First-principles data

HN(CH3)2 adsorbed on Si-terminated ZrSi2(021) (axes c < a < b) by detailed balance with unit sticking on optB88-vdW//rev-vdW-DF2 (remark: the same calculation in rev-vdW-DF2 missed its lab check on binding energies) => log10 of the desorption rate constant in s⁻¹ (200 °C) 6.8, log10 of the desorption rate constant in s⁻¹ (300 °C) 8.6, log10 of the desorption rate constant in s⁻¹ (400 °C) 9.7